Crystal; Symmetry; measured; Method; Remark; Result
ordered Hg₀.₂₅Cd₀.₇₅S; Pmn2₁; -; r2SCAN+rVV10; -; "pressure derivative of the band gap 33.4 meV/GPa; calculated V(dE_g/dV) -2.09 eV; calculated dE_g^dir/d ln V -2.09 eV; bulk modulus B 62.6 GPa"
C7H6N6O6; P-1; -; r2SCAN+rVV10; -; "pressure derivative of the band gap -56.1 meV/GPa; calculated V(dE_g/dV) 1.03 eV; calculated dE_g^dir/d ln V 0.89 eV; bulk modulus B 18.4 GPa"
In₄GeSe₄; Pa-3; -; r2SCAN+rVV10; -; "pressure derivative of the band gap 57.2 meV/GPa; calculated V(dE_g/dV) -1.90 eV; calculated dE_g^dir/d ln V -1.90 eV; bulk modulus B 33.2 GPa"
KCoPO₄·H₂O; Pc; -; r2SCAN+U; -; "pressure derivative of the band gap -9.5 meV/GPa; calculated V(dE_g/dV) 0.49 eV; calculated dE_g^dir/d ln V 0.44 eV; logarithmic volume derivative of the magnetic moment 0.02; bulk modulus B 51.8 GPa"
SbOF₃; P-1; -; r2SCAN+rVV10; -; "pressure derivative of the band gap -15.9 meV/GPa; calculated V(dE_g/dV) 0.28 eV; calculated dE_g^dir/d ln V -0.08 eV; bulk modulus B 17.3 GPa"
ZnIn₂SnAs₄; I-42m; -; r2SCAN+rVV10; -; "pressure derivative of the band gap 77.0 meV/GPa; calculated V(dE_g/dV) -4.79 eV; calculated dE_g^dir/d ln V -4.79 eV; bulk modulus B 62.2 GPa"
ZrOS; P213; -; r2SCAN meta-GGA; -; "pressure derivative of the band gap -5.3 meV/GPa; calculated V(dE_g/dV) 0.76 eV; calculated dE_g^dir/d ln V -0.31 eV; bulk modulus B 143 GPa"
LaZnAsSe; R-3m; -; r2SCAN+rVV10; -; "pressure derivative of the band gap -63.7 meV/GPa; calculated V(dE_g/dV) 2.05 eV; calculated dE_g^dir/d ln V 2.36 eV; bulk modulus B 32.1 GPa"
Mg₅NiO₆; C2/m; -; r2SCAN+U; -; "pressure derivative of the band gap 9.7 meV/GPa; calculated V(dE_g/dV) -1.68 eV; calculated dE_g^dir/d ln V -1.76 eV; logarithmic volume derivative of the magnetic moment -0.01; bulk modulus B 174 GPa"
C₃₀H₂₀Cu₄N₂O₁₆; P-1; -; r2SCAN+rVV10; -; "pressure derivative of the band gap 36.9 meV/GPa; calculated V(dE_g/dV) -0.99 eV; calculated dE_g^dir/d ln V -0.97 eV; logarithmic volume derivative of the magnetic moment 0.05; bulk modulus B 26.7 GPa"
Ba2YInS5; Cmc21; -; r2SCAN+rVV10; -; "pressure derivative of the band gap -14.0 meV/GPa; calculated V(dE_g/dV) 0.60 eV; calculated dE_g^dir/d ln V 0.60 eV; bulk modulus B 42.9 GPa"
AgCrP₂S₆; P2/c; -; r2SCAN+rVV10; -; "pressure derivative of the band gap -47.7 meV/GPa; calculated V(dE_g/dV) 1.25 eV; calculated dE_g^dir/d ln V 0.62 eV; logarithmic volume derivative of the magnetic moment 0.14; bulk modulus B 26.2 GPa"
cubic K₂ReCl₆; -; bulk modulus 16.1 GPa; r2SCAN+rVV10; -; "pressure derivative of the band gap -92.5 meV/GPa; calculated V(dE_g/dV) 1.89 eV; calculated dE_g^dir/d ln V 1.37 eV; logarithmic volume derivative of the magnetic moment 0.09; bulk modulus B 20.5 GPa"
CdSiP2; I-42d; pressure slope of the gap -7 meV/GPa (chalcopyrite, pseudodirect gap, absorption), bulk modulus 97 GPa (chalcopyrite); r2SCAN meta-GGA; -; "pressure derivative of the band gap -28.6 meV/GPa; calculated V(dE_g/dV) 2.38 eV; calculated dE_g^dir/d ln V 2.38 eV; bulk modulus B 83.1 GPa"
LiTiO₂; Fddd; -; r2SCAN+U; -; "pressure derivative of the band gap -49.5 meV/GPa; calculated V(dE_g/dV) 6.04 eV; calculated dE_g^dir/d ln V 6.04 eV; logarithmic volume derivative of the magnetic moment 0.81; bulk modulus B 122 GPa"
Ca₃Ge₂P₄; P2₁/c; -; r2SCAN meta-GGA; -; "pressure derivative of the band gap -40.0 meV/GPa; calculated V(dE_g/dV) 2.32 eV; calculated dE_g^dir/d ln V 2.33 eV; bulk modulus B 57.9 GPa"
ilmenite-type CuVO3; R-3; -; r2SCAN meta-GGA; -; "pressure derivative of the band gap -3.0 meV/GPa; calculated V(dE_g/dV) 0.49 eV; calculated dE_g^dir/d ln V 0.72 eV; bulk modulus B 164 GPa"
Sr2SnS4; Cmmm; -; r2SCAN+rVV10; -; "pressure derivative of the band gap 15.0 meV/GPa; calculated V(dE_g/dV) -0.66 eV; calculated dE_g^dir/d ln V -0.66 eV; bulk modulus B 43.9 GPa"
CaMn₂As₂; P-3m1; -; r2SCAN meta-GGA; -; "pressure derivative of the band gap -44.4 meV/GPa; calculated V(dE_g/dV) 2.60 eV; calculated dE_g^dir/d ln V 2.32 eV; logarithmic volume derivative of the magnetic moment 0.29; bulk modulus B 58.5 GPa"
ordered Rb₀.₅Li₀.₅Cl; Cmcm; -; r2SCAN+rVV10; -; "pressure derivative of the band gap 82.5 meV/GPa; calculated V(dE_g/dV) -1.83 eV; calculated dE_g^dir/d ln V -1.83 eV; bulk modulus B 22.2 GPa"
ErAgS₂; I4₁md; -; r2SCAN meta-GGA; 4f levels left out; "pressure derivative of the band gap 8.3 meV/GPa; calculated V(dE_g/dV) -0.57 eV; bulk modulus B 68.9 GPa"
hexagonal Bi₂Ge₂Te₅; -; -; r2SCAN+rVV10; -; "pressure derivative of the band gap -154 meV/GPa; calculated V(dE_g/dV) 5.21 eV; calculated dE_g^dir/d ln V 6.39 eV; bulk modulus B 33.7 GPa"
TiBr₂F; Immm; -; r2SCAN+U+rVV10; -; "pressure derivative of the band gap -45.9 meV/GPa; calculated V(dE_g/dV) 0.99 eV; calculated dE_g^dir/d ln V 0.98 eV; logarithmic volume derivative of the magnetic moment 0.08; bulk modulus B 21.6 GPa"
AgAuF₄; Fddd; -; r2SCAN meta-GGA; -; "pressure derivative of the band gap -89.9 meV/GPa; calculated V(dE_g/dV) 2.97 eV; calculated dE_g^dir/d ln V 3.40 eV; bulk modulus B 33.1 GPa"